[RPBE//rev-vdW-DF2] Al(C2H5)Cl2 adsorbed on Al/Ni-terminated NiAl(110) (remark: the same calculation in rev-vdW-DF2 missed its lab check on binding energies): harmonic free energy of adsorption at 10 Pa (200 °C) = 0.74 eV, harmonic free energy of adsorption at 10 Pa (300 °C) = 1.01 eV, harmonic free energy of adsorption at 10 Pa (400 °C) = 1.27 eV
[RPBE] Mo in Im-3m, Sn migration by the vacancy mechanism, path: the lowest for long-range travel, on Mo's site, paired with a vacancy of Mo: migration barrier = 1.62 eV
[r²SCAN+rVV10 on r²SCAN geometries] an extra Co atom in hydrogenated amorphous silicon carbonitride (SiCN:H) with 39% H, Fermi level at mid-gap (remark: not checked against measurements; the glass is a bond-switching model): most stable charge state = 0.00 e
[DFT-r2SCAN] low-density a-InGaZnO4 (ρ = 4.75 g/cm³), Ga atom (bonded to 4 O; 3.19 Å from the defect) at an O vacancy holding one H (charge -1; as H on metal; the missing O was bonded to 2 In and 1 Zn; nearest metals Zn at 1.8 Å, In at 2.3 Å, In at 2.3 Å, Ga at 3.2 Å and Ga at 3.7 Å) (remark: not checked against measurements; a learned potential made the glass; metals trap two of the electrons, and in HSE06 such forms are almost never as stable as charge +1; without the cell's charged background, about 0.2 eV higher per unit of positive charge; with the core hole its sign may differ): initial-state Ga 1s binding-energy shift (relative to its element's mean in the defect-free film) = 0.20 eV, initial-state Ga 1s binding-energy shift (relative to the same atom without the defect) = -0.13 eV
[HSE06-D3(BJ)//r²SCAN+rVV10] otherwise chlorine-terminated Si(001) 2x1 surface, reaction H* + H* → H2(g) (recombinative desorption) at the two atoms of one dimer (Si-H and Ge-H), 2.36 nm² cell (remark: not checked against measurements; other bonds change too; the surface rearranged as it relaxed): reaction energy (to the separated products) = 1.86 eV, reaction energy (to the adsorbed products, before desorption) = 1.71 eV, desorption energy of the gaseous product = 0.15 eV
[ωB97M-V//ωB97X-D3(BJ)] gaseous Mo(CH2CHCH2)Cp(CO): ground-state spin multiplicity = 1
[rev-vdW-DF2] CH2CHCH2* + O* → CH2CHCH* + OH* step on the (211) surface of Rh: C-H distance in the transition state (breaking bond) = 1.35 Å, H-O distance in the transition state (forming bond) = 1.27 Å, magnitude of the transition state's imaginary frequency (rigid slab) = 1428 cm-1, net Bader charge on the adsorbate in the transition state = -0.85 e, zero-point correction to the forward barrier = -0.19 eV
[RPBE on rescaled rev-vdW-DF2 geometries] subsurface interstitial C under the Si-terminated NbSi2(10-12) surface, 1.0 C atoms/nm², most stable site 2.15 to 4.3 Å deep (remark: the same calculation in rev-vdW-DF2 missed its lab check on pure metals): absorption energy (C taken from gaseous CH4 minus 2 H2, negative if exothermic) = 3.86 eV, energy relative to C on the surface = 1.66 eV
[rev-vdW-DF2] an adlayer of MoCp on Si-terminated Mo3Si(110), 1.35 nm² cell: work function (0.7 per nm²) = 4.20 eV, mean Bader charge per adsorbate (0.7 per nm²) = 0.31 e, work function (1.5 per nm²) = 3.92 eV, mean Bader charge per adsorbate (1.5 per nm²) = 0.26 e, work function (2.2 per nm²) = 3.79 eV, mean Bader charge per adsorbate (2.2 per nm²) = 0.21 e
[harmonic transition-state theory on optB88-vdW//rev-vdW-DF2] reaction Ru(dmpd)* + H* → Ru* + Hdmpd* on Ru(10-15), Hdmpd: 2,4-dimethyl-1,3-pentadiene, dmpd: 2,4-dimethylpentadienyl (remark: the same calculation in rev-vdW-DF2 missed its lab check on barriers; the saddle is only one stage's, and another may be higher; DFT didn't follow the whole path): log10 of the forward rate constant in s⁻¹ (200 °C, per site at unit coverages) = -2.5, log10 of the forward rate constant in s⁻¹ (300 °C, per site at unit coverages) = 0.2, log10 of the forward rate constant in s⁻¹ (400 °C, per site at unit coverages) = 2.0, log10 of the backward rate constant in s⁻¹ (300 °C, per site at unit coverages) = 3.7
[PBEsol ΔSCF on r²SCAN+rVV10 geometries] AlN(10-10) with one OH on each surface Al atom and one H on each surface N atom, Cl atom (no bond to the surface; accepting an H bond from N, accepting 2 H bonds from O) of reacted HCl (split into Cl (with no bond to the surface) and H (on O)), coverage 1.08 per nm² (remark: its lab check passed, but had no case like this; the surface is metastable, as it has a lower form; other products may be lower): core-level Cl 2p3/2 binding energy (from the vacuum level of the adsorbate-free surface, calibrated to one measured line) = 202.68 eV
[ωB97M-V//PBE0-D3(BJ)] gas-phase reaction Ge(NMe2)(OH)3 → Ge(OH)3 + NMe2 (remark: not checked against measurements): bond dissociation enthalpy at 298 K = 313.9 kJ/mol, Gibbs energy of reaction at 298 K and 1 bar = 256 kJ/mol, Gibbs energy of reaction at 500 K and 1 bar = 217 kJ/mol, Gibbs energy of reaction at 700 K and 1 bar = 179 kJ/mol
[r²SCAN with HSE06 band edges] rutile TiO2 in P42/mnm, Ga on Ti's site, with the pure elements as reservoirs (remark: not checked against measurements): formation energy with Fermi level in mid gap = 4.62 eV, most stable charge with Fermi level in mid gap = -1 e
[r²SCAN+rVV10 on rescaled rev-vdW-DF2 geometries] single N-for-Si substitution 2.8 Å deep in the Si/Ti-terminated C54-TiSi2(131) slab, axes a < b < c, N relaxes off the site (remark: the same calculation in rev-vdW-DF2 missed its lab check on pure metals): substitution energy (N taken from gaseous NH3 minus 3/2 H2, Si returned to solid Si) = 2.30 eV, segregation energy (from the like site 4.6 Å deep, negative if this site is favored) = -0.44 eV
[a mean-field microkinetic model on r²SCAN+rVV10//rev-vdW-DF2 (worse than guessing on published processes)] thermal ALD of NiSi on Ni/Si-terminated NiSi(111) from NiCp(NO), then SiCl4, then H2, doses: 10 Pa for 2 s then 100 Pa for 10 s then 100 Pa for 10 s, with 5 s purges (remark: this model missed its lab check; the model has no sink for the precursor's carbon, so any that stays limits growth; saturation is unsure, as dense layers rebuild the surface; self-limited growth, off the film's composition, with solid C favoured; not yet steady): net Ni growth per cycle (300 °C) = 0.27 atoms/nm², net Si growth per cycle (300 °C) = 0.00 atoms/nm²
[HSE06 on r²SCAN geometries] amorphous 2:1:1 indium-gallium-zinc oxide, O atom (bonded to 3 In; 3.81 Å from the defect) at an O vacancy holding one H (charge -1; as H on metal; the missing O was bonded to 3 In and 1 Zn; nearest metals In at 2.0 Å, In at 2.1 Å, Zn at 2.3 Å, In at 2.5 Å and Zn at 3.3 Å) (remark: such values missed their lab check; a learned potential made the glass; it may ionize in a larger cell; metals trap two of the electrons, and in HSE06 such forms are almost never as stable as charge +1; includes a lasting rearrangement of the glass): quadrupole coupling C_Q of ¹⁷O = 3.76 MHz